[r2SCAN+rVV10] bare monoclinic HfO2(001), surface O atom (bonded to 2 Hf, and to Cl of the adsorbate; 0.1 Å above the adsorbate-free surface's top heavy atom) beside reacted Cl2 (split into Cl (on Hf) and Cl (on O)), coverage 0.95 per nm² (remark: the surface is metastable, as it has a lower form; other products may be lower): O-Hf bond length (min) = 2.18 Å, maximum O–Hf bond length = 2.34 Å, O(surface)-Cl(adsorbate) bond distance = 1.70 Å